formula  symmetry  system  functional  remark  result  expt.
aqueous-phase Si–N bond breaking by H$_3$PO$_4$ in silicon nitride modeled by the Si(NH$_2$)$_3$-NH$_2$ cluster  -  with 4 extra explicit water molecules and 1 M etchant, via an associative route  r²SCAN-D4/SMD//B3LYP-D4  this method missed its lab check  relative Gibbs energy of the pre-reactive complex (25 °C, separated reactants as zero) -19.4 kJ/mol; free energy of the Si–O bond-forming transition state TS1 relative to the isolated reactants at 25 °C 1.1 kJ/mol; relative free energy ΔG of the adduct IM1 at 25 °C (separated reactants taken as zero) -37.4 kJ/mol; free energy at 25 °C of the second activated complex (3 hydrogen transfers) relative to the sum of the individual reactant free energies -41.9 kJ/mol; free energy of intermediate 2 (an adduct) with respect to the isolated reactants at 25 °C -91.0 kJ/mol; ΔG(INT3, adduct) vs. separated reactants at 25 °C -83.1 kJ/mol  -
Co  P63/mmc  (3-1-20) surface, unreconstructed, terrace ending in a close pair of planes, vicinal to (10-10), second lowest-energy edge termination in PBEsol, whose least coordinated atom is Co with 5 neighbours  RPBE on rescaled PBEsol geometries  not checked against measurements  electron work function 4.06 eV  Co (phase not stated): work function = 5 eV (clean surface in vacuum)
cubic MgO  Fm$\bar{3}$m, No. 225  Mn$_\text{Mg}$, charge +2, spin 3/2, about Oh symmetry, nucleus: Mn with 6 O at 1.93 Å, part of the defect and with the most spin  DD-PBE0 on HSE06 geometries  transition-metal guests' couplings missed their lab check; the orbital term is left out, and may be large  isotropic hyperfine constant a of ⁵⁵Mn -125 MHz; A$_{aniso}$(⁵⁵Mn) (A∥ = A$_{iso}$ + 2A_aniso) 0.00 MHz  -
fluorinated monoclinic HfO$_2$($\bar{1}$11) surface (18.3 F/nm²)  -  C atom (bonded to 4 C) of intact adsorbed dicobalt hexacarbonyl tert-butylacetylene, adsorbed at an areal density of 0.76/nm²  r²SCAN+rVV10  the surface is metastable, as it has a lower form; a bond of the surface opens  minimum bond distance r$_{min}$(C–C) 1.50 angstrom; d$_{max}$(C–C) 1.54 angstrom; vertical offset Δz from the highest non-H atom of the pre-adsorption surface 4.4 angstrom  -
(001)-oriented ferroelectric PbZr$_{0.5}$Ti$_{0.5}$O$_3$ film (P4mm) sandwiched between short-circuited TiC(001) electrodes  -  16 cation planes thick, ending in (Zr,Ti)O2 below and PbO above, ordered alloy, rock-salt TiC strained to fit the film, abrupt single-domain model, polarized toward the top interface  RPBE on r²SCAN+rVV10 geometries  not checked against measurements; the electrode is strained by up to 7.7%; carriers spilled into the film in r2SCAN+rVV10, so barriers and fields reflect a pinned band edge, not the interface  out-of-plane electric field E$_{film}$ (negative if opposed to the polarization P) -3.3 MV/cm  -
bare monoclinic-phase ZrO$_2$ ($\bar{1}$11) substrate  -  Si atom (bonded to 3 Cl and Si) of intact adsorbed Si2Cl6, adsorbed at an areal density of 0.75/nm²  r²SCAN on r²SCAN+rVV10 geometries  at best metastable, as a reacted form is lower  initial-state Bader charge of Si (no core hole) 1.86 e; final-state partial charge on Si from Bader analysis, including the charge of the core hole 1.30 e; core-hole-induced increase in the adsorbate's Bader electron count (overestimates CT) 0.18  -
SiH2I adsorbed on Co/Si-terminated CoSi(100) precovered with 1.9 (Cp) per nm²  -  1.56 nm² cell  RPBE//rev-vdW-DF2  the same calculation in rev-vdW-DF2 missed its lab check on clean surfaces  formation energy relative to SiH$_4$(g), HI(g) and H$_2$(g) -1.51 eV  -
cubic In$_2$O$_3$  -  Mo$_\text{In}$–Al$_\text{In}$ center, charge +2, spin 1/2, on the In site with 6 O at a mean 2.18 Å and the In site with 6 O at a mean 2.19 Å, about C1 symmetry, nucleus: In with 6 O at 2.11 to 2.28 Å, 3.38 Å from the atom with the most spin  r²SCAN on HSE06 geometries  -  quadrupolar coupling constant C$_Q$ of ¹¹⁵In 133 MHz; local spin population from Voronoi analysis 0.013 electrons  -
one O atom on free-standing monolayer 1H-WSe2 with one Se vacancy in the upper face  -  -  HSE06-D3(BJ) on r²SCAN+rVV10 geometries  barely checked against measurements; a lower site may be missing  binding energy at the most stable site (relative to the free atom, positive if bound) 7.14 eV; ΔE relative to ½ O$_2$, deepest site -4.46 eV; deepest-site energy referenced to an adatom on the defect-free sheet -4.98 eV  -
Si$_3$H$_8$ adsorbate on Ni/Si-terminated NiSi(111) with a preadsorbed Me-amd density of 1.9 nm⁻²  -  1.54 nm² cell, Me-amd: N,N'-dimethylacetamidinate  r²SCAN+rVV10//rev-vdW-DF2  the same calculation in rev-vdW-DF2 missed its lab check on clean surfaces; the layer rearranges into a higher form than its reference, and a lower one may exist; an adsorbed state may be short-lived; it may split as it lands; the search may have missed a lower arrangement of the layer; the clean surface's cell may differ in width  ΔE$_{ads}$ relative to the clean surface (positive = weaker adsorption) 0.29 eV  -
Si$_{0.5}$Ge$_{0.5}$(100)(2×1) with two H per dimer (one on each atom)  -  etch step (*Si)SiH3 → *SiH + SiH2(g) (SiH2 leaving; once the site has reacted with 2 H2), at the Si initially bonded to H at 1.48, 1.49 and 1.49 Å and to Si at 2.35 Å, breaking its 1.48 Å and 2.35 Å bonds, 1.22 nm² cell  HSE06-D3(BJ)//r²SCAN+rVV10 with a ωB97M-V cluster correction  r2SCAN+rVV10 missed its lab check on desorption; may include the relief of strain in an etched pit; one random arrangement of the alloy  reaction energy E$_{rxn}$ with the separated products as the final state 2.59 eV  -
wurtzite-type Zn$_{0.67}$Mg$_{0.33}$O containing Ga at 4.17% of cation sites and charge-balancing cation vacancies at 2.08% of cation sites  -  fully relaxed Zn$_{29}$Mg$_{16}$Ga$_2$O$_{48}$ supercell, one special quasi-random structure  r²SCAN+rVV10  not checked against measurements  square of the thickness-mode electromechanical coupling factor k$_t$ 14.4 %  -
wurtzite ZnO co-doped with Li (25% of cation sites) and Ga (25% of cation sites)  -  zero external stress, single Zn$_{24}$Li$_{12}$Ga$_{12}$O$_{48}$ SQS cell, concerted ferroelectric switching via layered hexagonal geometry  DFT (PBEsol)  not checked against measurements  polarisation switching barrier 76.7 meV per formula unit; reaction energy of polarization switching, E$_{final}$ − E$_{initial}$, without dopant rearrangement 9.0 meV per formula unit; spontaneous polarisation along c, taken as half the switched charge 84.7 μC/cm2  -
post-abstraction complex for Zn(C$_2$H$_5$)$_2$ + NH$_2$ → Zn(C$_2$H$_4$)(C$_2$H$_5$) + NH$_3$ (gas phase)  -  in the doublet electronic state  PW6B95-D3(BJ)//ωB97X-D3(BJ)  not checked against measurements  enthalpy relative to the separated reactants at 298 K -103.7 kJ/mol  -
S absorbed interstitially beneath the Al-terminated (110) surface of γ-phase TiAl  -  indices of the four-atom cell, 1.5 S atoms/nm², most stable site 2.15 to 5 Å deep  r²SCAN+rVV10 on rescaled rev-vdW-DF2 geometries  the same calculation in rev-vdW-DF2 missed its lab check on pure metals; the slab may have a lower magnetic state; metastable, as a structure with a displaced host atom lies lower  absorption energy (S referenced to gas-phase H$_2$S − H$_2$, negative = exothermic) 0.76 eV; energy relative to adsorbed S 3.04 eV  -
Si$_2$Cl$_6$ adsorbed on F-precovered (13.7 nm⁻²) Si-terminated NbSi$_2$(10$\bar{1}$2)  -  simulation cell of 1.53 nm² in the surface plane  rev-vdW-DF2  this method missed its lab check on clean surfaces; the surface itself rearranges; may include a further rebuilding of the surface  binding energy to the surface (negative if bound) -0.53 eV; ΔE$_{ads}$ relative to the clean surface (positive = weaker adsorption) 0.00 eV  -
β-Si$_3$N$_4$(0001) covered with NH$_2$ (6.0 nm⁻²) and NH (6.0 nm⁻²)  -  band of the C-C stretch of CH3 bonded to C (mixed with the wag of CH2 bonded to C and Si; one mode per cell) at the reacting site after the step N-H* + Si(nPr)(OMe)3 → N-Si(nPr)(OMe)2* + MeOH, lateral cell size 1.5 nm²  DFT (PBEsol)  the product may have lower forms  avg. bond length (stretching bonds) 1.522 angstrom  -
nonpolar o-phase (Pbcn) Hf$_{0.5}$Zr$_{0.5}$O$_2$ (111) film with 5 layers of metal ions and vacuum on both sides  -  indexed with a 4.9 × 5.7 × 5.2 Å unit cell, Hf and Zr alternating plane by plane, lateral cell vectors relaxed, areas per the as-cut cell, unpassivated faces  r²SCAN+rVV10  not checked against measurements; the film left that phase as it relaxed, and what it became depends on the search  lower principal in-plane strain relative to the bulk lattice, positive if tensile -15.06 %; ε$_1$, the larger in-plane principal strain relative to bulk (tensile positive) -5.45 %; energy gained by relaxing the in-plane lattice 205.8 meV per cation  -
V_Si(H)_2 complex in the near-interface region of Si$_3$N$_4$ on Si(001)  -  1.2 Å from interface 1 on the Si side  hybrid DFT (HSE06)  one site in one model  total spin magnetic moment (q = +2) 0.00 Bohr magnetons  -
reaction Co(iPr-dad)2* → Co(iPr-dad)* + iPr-dad* on Si-terminated CoSi2(111) precovered with 6.1 H per nm²  -  1.49 nm² cell, iPr-dad: 1,4-diisopropyl-1,4-diazabutadiene  r²SCAN+rVV10//rev-vdW-DF2  the same calculation in rev-vdW-DF2 missed its lab check on clean surfaces' barriers; a structure isn't fully relaxed  forward barrier E$_a$,fwd, referenced to the adsorbed reactant 1.32 eV; transition-state destabilisation relative to the clean surface, both energies referenced to the gas (positive = less stable) 0.99 eV  -
W substituting for Al at the Σ3 (111)[1-10] symmetric tilt grain boundary in CsCl-type NiAl  -  7.04 solute atoms per nm²  r²SCAN + Landauer transport  this method missed its lab check on pure metals' clean boundaries; may not be converged  solute-induced increase in specific grain boundary resistance 0.788 fΩ m²; RA 1.49 fΩ m²; average probability of electron reflection 61.6 %; Landauer–Büttiker conductance per unit area 0.4143 ×10¹⁵ S/m²  -
InGaZnO$_4$ in a low-density amorphous state at 5.24 g/cm³  -  hydroxyl's O at interstitial H (charge +1)  LAK with a full core hole on r²SCAN geometries  such values missed their lab check; a learned potential made the glass; some sites aren't minima in HSE06; some sites include a lasting rearrangement of the glass  O K-edge absorption onset averaged over the 6 sites bonded to 2 In and 1 Zn (0.25 Mb threshold, 1 eV broadening, calibrated to the measured ZnO peak) 533.32 eV; O K-edge absorption onset averaged over the 5 sites bonded to 1 In and 1 Ga (0.25 Mb threshold, 1 eV broadening, calibrated to the measured ZnO peak) 533.35 eV; arithmetic mean of the oxygen K-edge onsets of the 3 sites with bonds to 1 indium, 1 gallium and 1 zinc atoms (defined at 0.25 Mb, 1 eV spectral broadening, energy axis calibrated with the measured ZnO peak) 533.76 eV; photon energy at which the O K-edge absorption cross-section rises to 0.25 Mb (mean of the 3 sites where the absorber is bonded to 3 Zn, 1 eV broadening, calibrated on the experimental ZnO peak) 533.38 eV; centroid of the O K-edge X-ray absorption spectrum between 528 and 548 eV, broadened by 1 eV, aligned to the experimental peak of ZnO and averaged over 36 sites 539.25 eV  -
dissociation of adsorbed CH$_3$C(N)NC into adsorbed CH$_2$C(N)NC and H on the Al/Ru-terminated RuAl(110) surface  -  -  harmonic transition-state theory on optB88-vdW//rev-vdW-DF2  the same calculation in rev-vdW-DF2 missed its lab check on barriers  base-10 logarithm of the forward reaction rate constant in s⁻¹ at 200 °C 2.0; base-10 logarithm of the forward reaction rate constant in s⁻¹ at 300 °C 3.8; base-10 logarithm of the forward reaction rate constant in s⁻¹ at 400 °C 5.0; log10 of the reverse rate coefficient in s⁻¹ per surface site at 300 °C, for unit coverages of the reacting species 5.7  -
individual Cl atom on an uncovered InP(110) substrate  -  -  r²SCAN+rVV10  this method missed its lab check on barriers  minimum activation energy for surface diffusion by hopping 0.350 eV  -